Relaxed structures from a DFT study of interstitial Si near the interface of HfO2/SiO2 on Si(001)

They can include metastable forms and reference structures, such as a clean host or a free molecule. Learned potentials proposed many of the starting structures, and made any amorphous part.

A periodic cell (H8Hf66O260Si245), relaxed in HSE06:
579
Lattice="10.8885 10.8885 0 -10.8885 10.8885 0 1.0762 -0.3654 37.9438" pbc="T T T"
O -2.56 8.113 0.212
O -8.032 13.613 0.15
O 2.862 13.617 0.19
O -2.562 18.999 0.221
Si -1.417 9.266 0.261
Si -6.856 14.738 0.283
Si 4.035 14.744 0.328
Si -1.428 20.16 0.275
Si 1.599 1.726 0.42
Si 2.006 7.046 0.374
Si -6.769 9.396 0.428
Si 4.106 9.382 0.417
Si 2.015 17.955 0.397
Si -3.676 6.974 0.506
Si 1.603 12.618 0.456
Si -3.682 17.861 0.511
Si -1.704 3.577 0.619
Si -3.379 12.681 0.581
Si 7.516 12.689 0.591
Si -1.702 14.458 0.623
Si 0.252 8.15 1.543
Si -8.049 10.947 1.617
Si 2.841 10.936 1.626
Si 0.249 19.047 1.551
Si 3.033 5.46 1.714
Si -5.243 8.198 1.748
Si 5.637 8.199 1.745
Si -2.394 10.905 1.714
Si 8.487 10.908 1.725
Si -5.211 13.674 1.655
Si 5.682 13.67 1.676
Si 3.03 16.359 1.738
Si -2.567 5.388 1.804
Si -2.566 16.274 1.802
Si 0.109 2.765 1.851
Si 0.106 13.659 1.874
Si -1.091 6.797 2.991
Si -9.35 9.542 2.992
Si 1.536 9.532 2.995
Si -3.843 9.575 3.043
Si 7.036 9.574 3.045
Si -6.609 12.272 2.971
Si 4.281 12.264 2.981
Si -1.092 17.686 2.992
Si 1.567 4.16 3.06
Si -6.534 6.81 3.129
Si 4.347 6.803 3.117
Si -3.957 14.999 3.15
Si 1.565 15.055 3.079
Si -1.094 1.297 3.188
Si -3.952 4.112 3.161
Si -1.1 12.181 3.194
Si -2.527 2.712 4.429
Si 0.223 5.491 4.429
Si -7.968 8.2 4.375
Si -2.473 8.167 4.361
Si 2.92 8.191 4.375
Si -5.25 10.921 4.371
Si 5.639 10.918 4.382
Si -7.953 13.632 4.364
Si -2.536 13.6 4.426
Si 2.938 13.63 4.372
Si 0.219 16.388 4.44
Si -2.476 19.057 4.359
Si -5.234 5.473 4.531
Si -10.619 10.843 4.483
Si 0.267 10.837 4.487
Si -5.237 16.361 4.52
Si 4.293 9.543 5.747
Si -6.596 9.551 5.745
Si -1.144 4.095 5.758
Si 4.26 4.087 5.779
Si -3.819 6.841 5.792
Si 1.578 6.846 5.765
Si -1.142 9.5 5.78
Si -9.273 12.265 5.77
Si -3.903 12.258 5.764
Si 1.615 12.262 5.774
Si 6.994 12.257 5.767
Si -1.152 14.985 5.757
Si 4.263 14.974 5.79
Si -3.823 17.727 5.785
Si 1.578 17.746 5.767
Si -1.14 20.393 5.774
Si 0.225 2.731 7.112
Si -2.484 5.452 7.145
Si 2.924 5.475 7.112
Si -5.219 8.199 7.115
Si 0.217 8.16 7.144
Si 5.673 8.193 7.117
Si -7.93 10.913 7.14
Si -2.518 10.892 7.088
Si 2.962 10.909 7.141
Si 8.38 10.892 7.091
Si -5.249 13.626 7.115
Si 0.22 13.623 7.108
Si 5.652 13.624 7.122
Si -2.491 16.344 7.144
Si 2.922 16.372 7.112
Si 0.216 19.06 7.145
Si -1.166 12.257 8.445
Si -1.16 1.368 8.455
Si -3.875 4.089 8.477
Si 1.577 4.115 8.459
Si -6.583 6.819 8.468
Si -1.132 6.81 8.511
Si 4.306 6.811 8.465
Si -9.309 9.54 8.479
Si 1.582 9.53 8.473
Si 7.047 9.547 8.468
Si -3.855 9.557 8.47
Si -6.572 12.278 8.494
Si 4.33 12.27 8.496
Si -3.887 14.977 8.468
Si 1.569 15.016 8.454
Si -1.137 17.708 8.505
Si -2.525 2.716 9.833
Si 2.959 2.787 9.815
Si 0.232 5.442 9.846
Si 5.656 5.449 9.836
Si -5.226 5.456 9.834
Si -7.926 8.191 9.832
Si -2.515 8.186 9.836
Si 2.966 8.182 9.828
Si -5.19 10.927 9.828
Si 0.177 10.873 9.79
Si 5.719 10.911 9.829
Si 11.066 10.878 9.811
Si -2.539 13.602 9.817
Si 2.966 13.688 9.79
Si 0.218 16.346 9.843
Si 8.38 8.184 9.853
Si 1.576 12.281 11.011
Si 1.566 1.389 11.057
Si 4.387 9.53 11.15
Si -1.202 14.992 11.138
Si -1.174 4.095 11.161
Si 4.325 4.105 11.242
Si -3.885 6.833 11.184
Si 1.6 6.816 11.18
Si 7.003 6.818 11.186
Si -1.179 9.544 11.219
Si 9.715 9.547 11.243
Si -6.523 9.555 11.158
Si -3.862 12.254 11.247
Si 4.325 15.001 11.23
Si 1.59 17.717 11.181
Si 7.039 12.245 11.252
Si 3.008 10.996 12.315
Si 0.178 13.563 12.349
Si 0.181 2.664 12.422
Si -7.911 10.982 12.375
Si -2.509 5.491 12.52
Si 0.227 8.175 12.518
Si -2.537 16.355 12.538
Si 0.231 19.068 12.548
Si 2.974 5.511 12.574
Si -5.19 8.213 12.584
Si 5.701 8.176 12.6
Si -2.561 10.853 12.645
Si -5.202 13.622 12.629
Si 5.682 13.617 12.608
Si 2.97 16.41 12.559
Si 8.339 10.858 12.676
Si 1.702 9.617 13.612
Si 1.529 14.928 13.641
Si 1.543 4.051 13.696
Si -9.211 9.612 13.716
Si -1.103 12.237 13.825
Si -3.837 4.128 13.92
Si -1.135 6.843 13.908
Si -6.601 12.211 13.9
Si 4.282 12.204 13.885
Si 9.786 12.223 13.916
Si -1.147 17.709 13.894
Si 4.277 6.901 14.006
Si -6.63 6.953 13.969
Si -3.856 15.009 13.99
Si -3.867 9.492 14.126
Si 7.01 9.482 14.121
Si 0.051 5.195 15.043
Si 0.55 11.067 14.997
Si 2.592 13.386 15.001
Si 0.062 16.068 15.016
Si 0.57 0.194 15.133
Si 2.636 2.523 15.051
Si -4.996 5.778 15.146
Si 3.272 8.758 15.105
Si -2.137 13.853 15.143
Si -2.172 2.992 15.161
Si -7.594 8.791 15.187
Si -5.777 10.413 15.197
Si 5.085 10.392 15.183
Si 5.881 5.754 15.294
Si 8.254 7.851 15.43
Si -2.633 7.857 15.459
O 1.545 12.246 15.544
O 1.574 1.401 15.577
O -1.057 4.109 15.633
O -1.027 14.971 15.619
O -3.813 6.763 15.682
O 7.074 6.772 15.734
H 0.816 5.813 16.147
H 0.857 16.689 16.097
O 0.194 10.131 16.299
O 3.001 14.255 16.302
O 3.072 3.315 16.4
O 2.413 8.572 16.52
O -2.66 13.071 16.479
O 8.123 13.153 16.496
O 5.125 16.201 16.487
O 0.329 21.147 16.533
H -5.502 10.84 16.599
H 5.345 10.81 16.59
O 5.2 5.353 16.718
O -8.367 8.687 16.665
O -1.961 18.993 16.916
O -2.026 8.071 16.985
Si 1.214 9.351 17.305
Si 1.303 20.271 17.507
Si 2.611 3.393 17.947
O -4.406 14.319 17.905
Si 2.612 14.381 17.862
O 6.495 14.541 17.947
O -0.827 16.818 17.947
Si -2.968 13.576 17.983
Si 7.861 13.677 18.006
O 1.082 14.93 18.045
Si 5.351 15.686 17.985
O 1.104 4.027 18.061
O -0.823 5.957 18.055
Si -5.517 15.472 18.117
Si -1.074 18.402 18.15
Si -1.094 7.543 18.216
O 0.326 8.309 18.157
O 0.359 19.146 18.179
O 1.904 10.415 18.277
O 3.812 15.322 18.442
O -1.626 3.506 18.45
O 2.743 12.903 18.482
O -1.645 14.399 18.461
O 3.869 4.195 18.618
Si -0.352 4.515 18.646
O -8.234 12.808 18.582
Si -0.369 15.414 18.626
O -8.935 10.285 18.681
O -4.764 5.953 18.883
O -3.257 12.344 18.962
O 7.475 12.475 18.985
O 6.046 5.479 19.289
Si 2.057 11.679 19.253
Si -8.83 11.661 19.532
O -1.841 18.597 19.593
O -1.767 7.838 19.698
O 0.578 12.213 19.737
O 0.572 1.286 19.949
O 6.699 10.13 19.92
O -4.129 10.074 19.973
O -0.126 4.694 20.226
O -0.165 15.647 20.205
Si -3.246 11.42 20.269
Si 7.535 11.492 20.255
Si -4.394 5.397 20.383
O 9.124 11.155 20.424
O -1.657 11.122 20.543
O 2.882 11.197 20.536
O 5.309 15.189 20.481
O -3.018 4.699 20.843
Si -4.452 16.026 20.826
O -7.946 11.462 20.864
Si -0.365 11.955 21.001
Si -0.522 1.023 21.083
Hf -4.911 8.81 21.247
Hf 6.1 8.774 21.192
O -3.011 15.405 21.19
Si -1.603 18.836 21.182
Si -1.679 8.037 21.308
O 3.017 13.826 21.299
O -4.538 6.699 21.35
O -5.605 15.044 21.442
O 6.409 6.625 21.49
Si 4.096 14.98 21.526
O -0.387 19.761 21.492
O 3.233 5.764 21.624
O -3.765 12.087 21.634
O 7.096 12.142 21.658
Hf -1.217 4.453 21.779
O 3.374 16.427 21.849
O -0.915 2.399 21.936
O 4.234 8.229 21.86
O -0.621 9.044 21.866
O -0.776 13.301 21.873
Hf -1.075 15.378 21.873
O -6.698 8.12 22.017
O 7.942 8.511 21.967
O -1.564 6.597 22.102
O 1.638 7.848 22.061
O -3.096 8.543 22.055
O -1.483 17.454 22.092
O 2.844 3.151 22.15
Si 3.877 4.376 22.172
O 0.537 11.277 22.205
O 1.64 18.451 22.218
Si 3.055 7.21 22.308
Hf 2.809 12.023 22.323
O 10.973 11.118 22.36
O -5.482 10.252 22.547
Si 3.087 17.89 22.454
O 5.709 10.1 22.557
Hf -7.761 11.927 22.78
O 0.32 4.804 23.118
O 4.603 12.521 23.146
Hf 0.747 20.058 23.089
Hf 0.823 9.31 23.157
O -8.285 9.929 23.245
Hf -3.394 6.624 23.266
O 2.742 10.117 23.318
Si 5.16 14.203 23.323
O 0.418 15.689 23.312
Hf -3.298 17.491 23.294
Hf -4.295 11.736 23.511
Hf 6.498 11.809 23.543
O 1.605 13.11 23.533
O -5.99 12.811 23.552
O 1.555 1.816 23.68
O 3.819 4.606 23.823
O -4.415 15.878 23.833
O 6.272 15.927 23.761
O -2.166 4.845 23.866
Hf -0.362 12.568 23.941
Hf -0.474 1.488 23.986
O 3.349 7.202 23.975
Hf 4.519 9.146 23.985
O -2.428 12.897 24.006
O -2.031 15.761 23.97
Hf 1.804 3.837 24.146
O -5.019 7.602 24.088
O 5.906 7.555 24.052
Hf -6.435 9.172 24.096
O 3.353 17.874 24.132
O 8.382 12.734 24.151
O 3.956 14.836 24.396
Hf -0.519 6.062 24.644
O 0.558 7.862 24.6
Hf 1.857 14.81 24.574
O -2.235 7.404 24.733
O -0.131 10.745 24.702
O 0.588 18.718 24.662
O 10.674 10.565 24.76
Hf -0.527 16.97 24.787
O -2.2 18.335 24.788
O -4.708 10.163 24.879
O 6.026 10.213 24.94
Hf 5.026 5.903 24.98
O -7.222 11.23 25.037
Hf 7.431 14.413 24.966
Hf -3.394 14.493 25.024
Hf 5.053 16.837 25.15
O 0.103 3.059 25.239
O 1.338 5.519 25.372
O 0.12 13.885 25.406
O 3.593 11.693 25.471
O -4.312 12.565 25.501
O 6.38 12.569 25.66
Hf -6.374 13.076 25.686
O 1.243 16.438 25.688
O 2.693 3.017 25.851
O 3.624 8.857 25.869
O -5.337 14.889 25.926
Hf 2.132 7.34 25.972
O -7.213 8.773 25.99
O 5.692 15.039 26.074
Hf 2.123 18.242 26.068
Hf 4.481 13.287 26.319
O 2.545 13.984 26.311
O -4.238 6.346 26.39
O 6.643 6.277 26.355
O -1.117 6.007 26.539
O 3.726 6.071 26.492
O -2.283 9.764 26.461
O 8.534 9.763 26.508
O 3.674 16.877 26.595
Hf -4.058 10.637 26.739
O -1.214 16.903 26.651
Hf -2.587 7.573 26.758
Hf 8.22 7.61 26.801
Hf -0.358 10.449 26.792
Hf 10.45 10.411 26.798
Hf 6.715 10.681 26.778
O 1.43 0.774 26.858
O -2.92 3.675 26.927
O 1.244 9.108 26.863
Hf -7.905 10.486 26.898
Hf 3.022 10.497 26.903
O -2.959 14.648 26.932
O 1.233 20.007 26.895
O 9.914 12.342 27.039
Hf 0.907 2.708 27.142
O 1.385 11.632 27.052
O -1.029 12.322 27.145
O -6.246 11.798 27.329
Hf 0.863 13.558 27.411
O -4.395 8.844 27.578
O 6.438 8.836 27.622
O 4.796 11.565 27.603
Hf 6.525 15.717 27.921
Hf -4.435 15.817 27.913
O 1.858 6.863 28.021
O -0.936 7.921 28.006
O -0.974 18.845 28.044
O -0.513 3.914 28.189
O -3.7 12.019 28.186
O 1.957 17.883 28.166
O 2.223 3.768 28.299
O 7.321 11.935 28.28
O 4.935 14.188 28.265
O -0.607 14.813 28.286
Hf -2.113 13.386 28.41
Hf 8.855 13.369 28.395
Hf 3.318 5.472 28.477
O -2.85 6.13 28.516
O -6.026 14.566 28.473
O 2.129 14.773 28.57
Hf 3.272 16.443 28.608
O -2.952 17.087 28.594
Hf -0.918 5.862 28.713
Hf -1.028 16.764 28.792
O -5.686 6.302 28.873
O 5.151 6.389 28.862
O 2.785 9.634 28.887
O -8.17 9.744 28.867
O -0.304 10.302 28.892
O 10.573 10.355 28.89
Hf 0.827 8.514 28.964
Hf 0.761 19.435 29.012
Hf -5.349 12.772 29.208
O 0.886 1.877 29.369
Hf -5.148 8.299 29.39
Hf 5.724 8.313 29.445
Hf 5.644 12.543 29.367
O -3.654 14.363 29.441
O 0.913 12.757 29.471
O 7.261 14.326 29.456
O -5.527 10.455 29.648
O 5.405 10.451 29.889
O -7.199 12.388 29.907
O 3.701 12.336 29.984
O 0.158 6.955 30.11
O 0.126 17.829 30.131
Hf 2.322 2.976 30.199
O -1.668 12.747 30.287
O 9.255 12.778 30.31
Hf 2.381 13.832 30.35
O 2.827 5.114 30.362
O -3.549 8.198 30.386
O 7.335 8.181 30.43
Hf -7.314 10.351 30.517
O 3.072 15.966 30.517
Hf 3.508 10.306 30.581
Hf -0.037 11.35 30.612
Hf 10.857 11.396 30.608
O -1.362 4.646 30.765
O -1.395 15.548 30.816
O -6.521 8.445 30.876
O 4.347 8.424 30.936
O 0.944 9.368 30.889
O 0.865 20.254 30.908
O -5.058 13.352 31.257
O 5.805 13.402 31.323
Hf -2.996 14.122 31.425
Hf 7.912 14.145 31.433
O 1.911 0.847 31.618
O 1.046 3.676 31.683
O 1.919 11.734 31.686
O 1.043 14.63 31.696
Si -3.195 8.407 31.948
O 3.504 3.4 32.044
Si -0.323 4.49 31.977
Si 7.683 8.399 31.987
Si -0.341 15.406 32.019
O -3.829 4.936 32.12
Hf 0.267 7.859 32.137
O -3.851 15.798 32.12
O -1.727 7.864 32.189
O 3.445 14.224 32.223
O -1.744 18.728 32.237
Hf 0.241 18.759 32.173
O 2.377 7.204 32.296
O -3.45 9.952 32.324
O -1.038 10.966 32.302
O 9.856 10.981 32.305
O 2.371 18.102 32.289
O 7.446 9.943 32.362
Hf 2.497 5.183 32.469
Si -6.086 13.48 32.519
Hf 2.494 16.08 32.529
O 0.334 5.811 32.614
O 7.792 12.59 32.646
Si 4.807 13.468 32.611
O -7.689 9.839 32.691
O 3.188 9.825 32.749
O -3.088 12.594 32.666
O 0.317 16.72 32.671
O -4.395 7.594 32.775
O 6.481 7.582 32.813
Si -2.507 11.127 32.949
O -6.675 12.012 32.899
O 4.711 5.938 32.984
Hf 4.046 7.94 32.998
Hf -6.85 7.954 32.971
Si 8.389 11.135 32.955
Si -8.175 11.356 32.998
O 4.252 11.984 32.989
O 4.719 16.848 33.004
O -1.13 3.591 33.097
Si -4.523 5.948 33.131
Si 6.358 5.927 33.136
Si 2.738 11.352 33.063
O -1.115 14.472 33.126
O 0.286 8.699 33.934
O -5.482 14.184 33.858
O 5.434 14.2 33.922
O 0.276 19.608 33.959
O 1.901 0.764 34.325
O 2.409 5.199 34.43
O 1.916 11.65 34.383
O -3.712 5.852 34.54
O 2.429 16.112 34.48
O -3.708 16.711 34.54
O -2.656 10.941 34.569
O 8.24 10.961 34.577
Si -0.916 3.432 34.756
O 3.4 7.608 34.849
Si -0.906 14.312 34.781
O 3.403 18.536 34.833
O 0.604 2.866 35.101
O 0.618 13.761 35.127
O 3.467 2.517 35.344
O -1.268 4.905 35.306
O -1.639 7.459 35.261
O -2.096 13.372 35.291
O 8.777 13.395 35.279
O -1.27 15.78 35.338
O -1.636 18.335 35.273
Si -0.144 8.131 35.37
O 3.478 13.418 35.394
Si -5.797 13.667 35.386
Si 5.102 13.678 35.441
Si -0.152 19.03 35.392
Si 1.939 1.933 35.458
Si -2.411 6.058 35.498
Si 2.422 6.445 35.455
O -4.701 12.453 35.534
Si 1.95 12.832 35.499
Si -2.414 16.936 35.508
Si 2.44 17.377 35.477
Si -3.092 12.119 35.583
Si 7.801 12.132 35.595
O 6.19 12.455 35.583
O 0.919 6.976 35.744
O 0.935 17.898 35.769
O -0.088 9.216 36.609
O -5.469 14.679 36.622
O -0.11 20.119 36.624
O 5.432 14.691 36.672
O 1.862 1.242 36.92
O 2.849 5.885 36.92
O 2.871 16.809 36.935
O -3.026 5.996 36.997
O 1.862 12.142 36.96
O -3.041 16.888 37.002
H 5.824 9.589 37.149
O -2.758 11.666 37.086
O 8.161 11.676 37.09
H -0.156 3.634 37.23
H -5.049 9.596 37.157
H -0.139 14.517 37.241
O -6.781 7.901 37.911
O 4.1 7.883 37.892
